DFT results

wurtzite AlN co-doped with Ga (12.5% of cation sites) and La (12.5% of cation sites), fully relaxed Al36Ga6La6N48 supercell, one special quasi-random structure | r²SCAN+rVV10 (remark: this method missed its lab check) | optical permittivity perpendicular to c 5.10 | optical permittivity along c 5.22
wurtzite Zn0.67Mg0.33O with Ti on 2.08% of the cation sites and compensating vacancies on 2.08% of the cation sites, stress-free, one quasi-random Zn30Mg16TiO48 cell | DFT-r2SCAN (remark: the same calculation in r2SCAN+rVV10 missed its lab check) | optical permittivity perpendicular to c 3.61 | optical permittivity along c 3.68